{"compound": "clean Si(001)-(2×1) surface", "system": "reaction AsH3(g) → AsH2* + H* (dissociative adsorption; AsH2 goes to the Ga atom and H to the Si atom) at the two atoms of one dimer (bare Si and bare Ga), 2.36 nm² simulation cell", "method": "transition-state theory on HSE06-D3(BJ)//r²SCAN+rVV10", "remark": "r2SCAN+rVV10 missed its lab check on barriers; a lower path may exist; the adsorbed state is at another site", "log10(k/s⁻¹) from the adsorbed state at 400 °C": 5.8, "log10(k/s⁻¹) from the adsorbed state at 600 °C": 7.5, "log10(k/s⁻¹) from the adsorbed state at 800 °C": 8.5, "log10(k/s⁻¹) from the adsorbed state at 1000 °C": 9.3}
{"compound": "α-cristobalite SiO2(101) slab with 4.9 single Si–OH groups per square nanometer of surface", "system": "reaction O-H* + SiMeCl3 → O-SiMeCl2* + HCl (first ligand exchange), computational cell spanning 1.63 nm^2", "method": "transition-state theory on HSE06-D3(BJ)//r²SCAN+rVV10", "remark": "r2SCAN+rVV10 missed its lab check on barriers", "log10(k/s⁻¹) from the adsorbed state at 300 °C": 3.7, "log10(k/s⁻¹) from the adsorbed state at 400 °C": 4.9}
{"compound": "hydroxyl-terminated α-Al2O3(0001), 15.3 bridging OH per nm²", "system": "reaction O-H* + MgCp2 → O-Mg(C5H5)* + CpH (first ligand exchange), 1.37 nm² simulation cell", "method": "transition-state theory on ωB97M-V//r²SCAN+rVV10", "remark": "r2SCAN+rVV10 missed its lab check on barriers; a higher saddle may lie on the way", "log10(k/s⁻¹) from the adsorbed state at 100 °C": 3.0, "log10(k/s⁻¹) from the adsorbed state at 200 °C": 5.0, "log10(k/s⁻¹) from the adsorbed state at 300 °C": 6.4, "log10(k/s⁻¹) from the adsorbed state at 400 °C": 7.3}
{"compound": "clean GaAs (110)", "system": "reaction Be (adatom) + Ga (top layer) → Be (top layer) + Ga (adatom) (an adatom's exchange into the top layer), 1.35 nm² simulation cell", "method": "transition-state theory on rev-vdW-DF2//r²SCAN+rVV10", "remark": "not checked against measurements", "log10 k (k in s⁻¹) at 400 °C": 11.1, "log10 k (k in s⁻¹) at 550 °C": 11.4, "log10 k (k in s⁻¹) at 700 °C": 11.6}
{"compound": "otherwise H-passivated Si(001)-2×1 surface", "system": "reaction Ge2H6(g) → Ge2H5* + H* (dissociative adsorption) at the two atoms of one dimer (bare Ge and bare Ge), 2.36 nm² simulation cell", "method": "transition-state theory on ωB97M-V//r²SCAN+rVV10", "remark": "r2SCAN+rVV10 missed its lab check on barriers", "log10(k/s⁻¹) from the adsorbed state at 800 °C": 9.1, "log10(k/s⁻¹) from the adsorbed state at 1000 °C": 9.6}
{"compound": "AlN(10-10) surface with every top-layer Al capped by one NH2 and every top-layer N capped by one H", "system": "reaction N-H* + N-AlEt2* → (N)2AlEt* + C2H6 (later ligand exchange; following N-H* + AlEt3 → N-AlEt2* + C2H6; the grafted Al is bonded to one N and one NH2 of the surface), 0.93 nm² simulation cell", "method": "transition-state theory on HSE06-D3(BJ)//r²SCAN+rVV10", "remark": "r2SCAN+rVV10 missed its lab check on barriers; a higher saddle may lie on the way; a lower path may exist", "log10 k (k in s⁻¹) at 100 °C": -5.2, "log10 k (k in s⁻¹) at 200 °C": -1.4, "log10 k (k in s⁻¹) at 300 °C": 1.1, "log10 k (k in s⁻¹) at 400 °C": 2.8}
{"compound": "bare W(110)", "system": "reaction Cl* + H* → HCl (ligand's removal by adsorbed hydrogen; following HCl → Cl* + H*), 1.13 nm² cell", "method": "transition-state theory on rev-vdW-DF2//r²SCAN+rVV10", "remark": "not checked against measurements; the products lie above the transition state", "log10 k (k in s⁻¹) at 100 °C": -17.2, "log10 k (k in s⁻¹) at 200 °C": -10.4, "log10 k (k in s⁻¹) at 300 °C": -6.0, "log10 k (k in s⁻¹) at 400 °C": -2.8}
{"compound": "otherwise Cl-covered Si(001)-2×1", "system": "reaction Br* + H* → HBr(g) (recombinative desorption) at the two atoms of one dimer (Si-Br and Si-H), 2.36 nm² cell", "method": "transition-state theory on RPBE//r²SCAN+rVV10", "remark": "r2SCAN+rVV10 missed its lab check on barriers; the products lie above the transition state; the saddle may be that of another motion", "log₁₀ k at 400 °C (barrier crossing, k in s⁻¹)": -3.5, "log₁₀ k at 600 °C (barrier crossing, k in s⁻¹)": 0.5, "log₁₀ k at 800 °C (barrier crossing, k in s⁻¹)": 3.0, "log₁₀ k at 1000 °C (barrier crossing, k in s⁻¹)": 4.8}
{"compound": "Ge(110) surface with all other surface sites capped by H", "system": "reaction SiH2Cl* + H* → SiH2* + HCl(g) (elimination from an adsorbed fragment; the group's Cl leaves with the other site's H) at two bonded surface atoms (Ge-SiH2Cl and Ge-H), 1.36 nm² simulation cell", "method": "transition-state theory on HSE06-D3(BJ)//r²SCAN+rVV10", "remark": "not checked against measurements; the products lie above the transition state", "log10 k (k in s⁻¹) at 300 °C": -7.0, "log10 k (k in s⁻¹) at 400 °C": -4.1, "log10 k (k in s⁻¹) at 500 °C": -1.9}
{"compound": "clean Ge(001)-(2×1) surface", "system": "reaction Al (second layer) + Ge (top layer) → Al (top layer) + Ge (second layer) (direct exchange between the top two layers; the two bonded atoms swap places directly, with no adatom or vacancy to help), 2.56 nm² simulation cell", "method": "transition-state theory on RPBE//r²SCAN+rVV10", "remark": "not checked against measurements; its electronic state is in doubt", "log10 k (k in s⁻¹) at 300 °C": 6.8, "log10 k (k in s⁻¹) at 400 °C": 7.8, "log10 k (k in s⁻¹) at 500 °C": 8.6}
{"compound": "hydrogen-covered 4H-SiC(0001)", "system": "reaction H* + H* → H2(g) (recombinative desorption) at two neighbouring top atoms (Si-H and Si-H), 0.98 nm² simulation cell", "method": "transition-state theory on HSE06-D3(BJ)//r²SCAN+rVV10", "remark": "r2SCAN+rVV10 missed its lab check on barriers; a spin crossing wasn't calculated", "log10 k (k in s⁻¹) at 1100 °C": 3.3, "log10 k (k in s⁻¹) at 1350 °C": 5.2, "log10 k (k in s⁻¹) at 1600 °C": 6.6}
{"compound": "clean silicon (001) 2×1 surface with one antimony atom in the nearest like top-layer site not bonded to the site", "system": "reaction SiH2Cl2(g) → SiHCl2* + H* (dissociative adsorption) at the two atoms of one dimer (bare Si and bare Si), 2.36 nm² simulation cell", "method": "transition-state theory on r²SCAN+rVV10", "remark": "this method missed its lab check on barriers", "log10(k/s⁻¹) from the adsorbed state at 800 °C": 11.2, "log10(k/s⁻¹) from the adsorbed state at 1000 °C": 11.3}